Computed values

(0001) Ti4Cd3ZnB7 surface (P-3m1) by RPBE -> RPBE-calculated oxygen adsorption energy ΔE_O* 1.32 eV
(100) A15 Mo3Ge surface by RPBE -> RPBE-calculated oxygen adsorption energy ΔE_O* -1.26 eV, RPBE-calculated nitrogen adsorption energy ΔE_N* -1.10 eV, difference in energy of adsorption (N minus O) at the GGA-RPBE level 0.16 eV
Nd3Mn4Sn4 (Immm), (011) surface by RPBE -> RPBE-calculated oxygen adsorption energy ΔE_O* -0.86 eV, RPBE-calculated nitrogen adsorption energy ΔE_N* 0.23 eV, difference in energy of adsorption (N minus O) at the GGA-RPBE level 1.09 eV
(112) Li2Pt4GeSi surface (P4/mmm) by RPBE -> RPBE-calculated oxygen adsorption energy ΔE_O* -0.04 eV, adsorption energy of CO calculated with the RPBE functional -1.00 eV, O adsorption energy minus CO adsorption energy (RPBE) 0.96 eV
Pd7PtIn2Al2 (Pm) by RPBE (remark: +1.57 eV on another face) -> RPBE-calculated oxygen adsorption energy ΔE_O* 0.46 eV
(010) Cu2AsSe3 surface (Fdd2) by RPBE (remark: relaxed again to a c axis 7% longer than its try's) -> RPBE-calculated oxygen adsorption energy ΔE_O* 1.67 eV, adsorption energy of OOH calculated with the RPBE functional 4.13 eV, O adsorption energy minus OOH adsorption energy (RPBE) -2.46 eV
(111) LiCu3 surface (Pm-3m) by RPBE (remark: relaxed again to a volume 9% larger than its try's) -> RPBE-calculated oxygen adsorption energy ΔE_O* 0.39 eV, adsorption energy of CO calculated with the RPBE functional -0.66 eV, O adsorption energy minus CO adsorption energy (RPBE) 1.04 eV
Ni8Al2P (I4/mmm), slab: large by RPBE -> RPBE-calculated oxygen adsorption energy ΔE_O* 0.11 eV
(001) iron palladium surface (P2/m), slab: large by RPBE -> RPBE-calculated oxygen adsorption energy ΔE_O* 0.81 eV
Pd2MnIn (Fm-3m), (110) surface by RPBE -> RPBE-calculated oxygen adsorption energy ΔE_O* 0.50 eV, adsorption energy of CO calculated with the RPBE functional -0.69 eV, O adsorption energy minus CO adsorption energy (RPBE) 1.19 eV
(001) Co5Ge surface (Cmme), slab: large by RPBE -> RPBE-calculated oxygen adsorption energy ΔE_O* 0.79 eV